Computed values

| Crystal | Symmetry | System | Functional | Remark | Result |
|---|---|---|---|---|---|
| m-HfO2 | - | Re_{Hf}, net spin 0 μB at charge -3 and 1 μB at charge -4, in a metastable form at charge -3 | DD-r2SCAN | one charge is never the lowest (negative U); a lower electronic state was found; such values missed their lab check | vertical photoluminescence energy for electron capture at charge -3 0.81 eV; vertical electron photoionization energy of the defect in charge state -4 2.91 eV |
| monoclinic ZrO2 | P21/c | vacancy of O, on the O site with 3 Zr neighbours at a mean 2.09 Å, net spin 0 μB at charge +2 and 1 μB at charge +1 | HISS | the host also self-traps holes; such values missed their lab check | Eem^vert (h⁺ capture, initial q = +1) 3.05 eV; vertical optical ionization energy, hole to the valence band, initial charge state +2 5.49 eV |
| diamond cubic Si | Fd-3m | Au on Si's site next to interstitial F, net spin 0 μB at charge +2 and 1 μB at charge +1 | HISS | it has rearranged away from the named sites; such values missed their lab check | vertical photoluminescence energy for electron capture at charge +2 1.07 eV; vertical electron photoionization energy of the defect in charge state +1 1.32 eV; Eem^vert (h⁺ capture, initial q = +1) 0.10 eV; vertical optical ionization energy, hole to the valence band, initial charge state +2 0.35 eV |
| wurtzite GaN | P63mc | N on Ga's site, net spin 1 μB at charge +1 and 0 μB at charge 0 | HISS | such values missed their lab check | vertical photoluminescence energy for electron capture at charge +1 1.13 eV; vertical electron photoionization energy of the defect in charge state 0 2.61 eV; Eem^vert (h⁺ capture, initial q = 0) 1.45 eV; vertical optical ionization energy, hole to the valence band, initial charge state +1 2.92 eV |
| α-quartz SiO2 | - | nearest-neighbor H_{i}–Hf_{Si} pair, net spin 0 μB at charge +1 and 1 μB at charge 0 | DD-r2SCAN | one charge is never the lowest (negative U); such values missed their lab check | vertical photoluminescence energy for electron capture at charge +1 1.46 eV; vertical electron photoionization energy of the defect in charge state 0 5.05 eV; Eem^vert (h⁺ capture, initial q = 0) 5.53 eV; vertical optical ionization energy, hole to the valence band, initial charge state +1 9.12 eV |
| β-Si3N4 | - | Au_{Si}, net spin 1 μB at charge -2 and 0 μB at charge -3 | HISS | such values missed their lab check | vertical photoluminescence energy for electron capture at charge -2 1.73 eV; vertical electron photoionization energy of the defect in charge state -3 3.66 eV; Eem^vert (h⁺ capture, initial q = -3) 2.97 eV; vertical optical ionization energy, hole to the valence band, initial charge state -2 4.89 eV |
| β-Ga2O3 | C2/m | C on O's site, on the O site with 3 Ga neighbours at a mean 1.87 Å, net spin 0 μB at charge +2 and 1 μB at charge +1, in a metastable form at charge +2 | HSE | one charge is never the lowest (negative U); a lower electronic state was found; such energies were too low in their lab check | vertical photoluminescence energy for electron capture at charge +2 1.14 eV; vertical electron photoionization energy of the defect in charge state +1 4.18 eV |
| InGaZnO4 | P2/m, monoclinic | W_{Ga}, with its cations ordered, net spin 0 μB at charge +3 and 1 μB at charge +2 | DD-r2SCAN | such values missed their lab check | vertical photoluminescence energy for electron capture at charge +3 0.27 eV; vertical electron photoionization energy of the defect in charge state +2 2.55 eV; Eem^vert (h⁺ capture, initial q = +2) 1.54 eV; vertical optical ionization energy, hole to the valence band, initial charge state +3 3.82 eV |
| α-Al2O3 | R-3c, rhombohedral | Au_{i}, net spin 0 μB at charge +3 and 1 μB at charge +2, in a metastable form at charge +2 | HSE | the same atoms are lower as another defect; such energies were too low in their lab check | vertical photoluminescence energy for electron capture at charge +3 4.79 eV; vertical electron photoionization energy of the defect in charge state +2 7.18 eV; Eem^vert (h⁺ capture, initial q = +2) 0.93 eV; vertical optical ionization energy, hole to the valence band, initial charge state +3 3.32 eV |
| 4H-SiC | - | nearest-neighbor V_{Si}–V_{C} pair, on the hexagonal site of Si and the quasi-cubic site of C, net spin 2 μB at charge 0 and 1 μB at charge -1, in a metastable form at charge -1 | DD-r2SCAN | the spin is unsure; such values missed their lab check | vertical photoluminescence energy for electron capture at charge 0 0.97 eV; vertical electron photoionization energy of the defect in charge state -1 1.68 eV; Eem^vert (h⁺ capture, initial q = -1) 1.82 eV; vertical optical ionization energy, hole to the valence band, initial charge state 0 2.54 eV |
| bixbyite In2O3 | - | O_{i}, net spin 1 μB at charge -1 and 0 μB at charge -2 | HSE | one charge is never the lowest (negative U); the host also self-traps holes; such energies were too low in their lab check | Eem^vert (h⁺ capture, initial q = -2) 0.96 eV |
| rutile GeO2 | P42/mnm | Ti on Ge's site, net spin 0 μB at charge 0 and 1 μB at charge -1 | HISS | such values missed their lab check | vertical photoluminescence energy for electron capture at charge 0 0.24 eV; vertical electron photoionization energy of the defect in charge state -1 2.15 eV; Eem^vert (h⁺ capture, initial q = -1) 2.88 eV; vertical optical ionization energy, hole to the valence band, initial charge state 0 4.80 eV |
| zinc-blende Si0.5Ge0.5 | F-43m, cubic | nearest-neighbor V_{Si}–Ga_{Si} pair, an ordered alloy, net spin 1 μB at charge 0 and 0 μB at charge -1 | r²SCAN | the same atoms are lower as another defect; the spin is unsure; may be a broken-symmetry spin state; such energies were too low in their lab check | vertical photoluminescence energy for electron capture at charge 0 0.58 eV; vertical electron photoionization energy of the defect in charge state -1 0.65 eV; Eem^vert (h⁺ capture, initial q = -1) 0.13 eV; vertical optical ionization energy, hole to the valence band, initial charge state 0 0.19 eV |